Computed values

r2SCAN-D4//ωB97X-D3(BJ) gives the electron-impact fragmentation of SeO2(OH)2 gas into the positive ion SeO2(OH)⁺ and the negative ion OH⁻ (remark: not checked against measurements) a thermochemical threshold Eth(0 K) of 11.33 eV.
DFT-LDA predicts that polar orthorhombic (Pca21) ZrO2 with Mg on 9.38% of the cation sites and compensating vacancies on 4.69% of the O sites (stress-free, one quasi-random Zr29Mg3O61 cell, single domain, axis 1 the long one and 3 along the polarization as counted from fluorite) (remark: not checked against measurements; a more distorted form of the stress-free polar phase is lower) has a stiffness coefficient C44 of 55 GPa, a stiffness coefficient C55 of 68 GPa and a stiffness coefficient C66 of 80 GPa.